Compound & Symmetry & System & Method & Remark & Phonon-scattering resonance frequency f_res [THz] \\
\hline
3C-SiC & F-43m & Ge on C's site, neutral & HSE06 (partly with r²SCAN force constants) + T-matrix & not checked against measurements & 5.2 \\